DFT results

LaPd2Si in Cmcm was studied in r²SCAN, where its bandwidth of hyperbolic dispersion equals 0.00 eV and its ⟨ε2^inter⟩ (800–2500 nm) equals 28.
tetragonal LiSc3Ru2 in P4/mmm was studied in r²SCAN, where its bandwidth of hyperbolic dispersion equals 0.00 eV and its ⟨ε2^inter⟩ (800–2500 nm) equals 19.
Within r²SCAN, hexagonal CaMg2In3 in P6_3/mmc is found to have a bandwidth of hyperbolic dispersion of 0.00 eV and a ⟨ε2^inter⟩ (800–2500 nm) of 71.
orthorhombic Mg3ZrPt4 in Pmma was studied in r²SCAN, where its bandwidth of hyperbolic dispersion equals 0.00 eV and its ⟨ε2^inter⟩ (800–2500 nm) equals 45.
tetragonal SrY2Ag2 in P4/mbm was studied in r²SCAN, where its bandwidth of hyperbolic dispersion equals 0.00 eV and its ⟨ε2^inter⟩ (800–2500 nm) equals 39.
Within r2SCAN+rVV10, tetragonal Y3Se4 in I4/mmm is found to have a bandwidth of hyperbolic dispersion of 0.24 eV and a ⟨ε2^inter⟩ (800–2500 nm) of 0.16.
hexagonal LaNi4Al6 in P-6m2 was studied in r²SCAN, where its bandwidth of hyperbolic dispersion equals 0.00 eV and its ⟨ε2^inter⟩ (800–2500 nm) equals 40.
Within r2SCAN+rVV10, trigonal Mg2ZrN2 in P-3m1 is found to have a bandwidth of hyperbolic dispersion of 0.92 eV and a ⟨ε2^inter⟩ (800–2500 nm) of 13.
tetragonal Zn6Al in P4/nbm was studied in r²SCAN, where its bandwidth of hyperbolic dispersion equals 0.00 eV and its ⟨ε2^inter⟩ (800–2500 nm) equals 91.
orthorhombic Y2Ni4Ga3 in Cmce was studied in r²SCAN, where its bandwidth of hyperbolic dispersion equals 0.00 eV and its ⟨ε2^inter⟩ (800–2500 nm) equals 41.
tetragonal Cu12GaGe3 in P4/mmm was studied in r²SCAN, where its bandwidth of hyperbolic dispersion equals 0.00 eV and its ⟨ε2^inter⟩ (800–2500 nm) equals 32.
trigonal Y2Mg3Pd4 in P-3m1 was studied in r²SCAN, where its bandwidth of hyperbolic dispersion equals 0.00 eV and its ⟨ε2^inter⟩ (800–2500 nm) equals 28.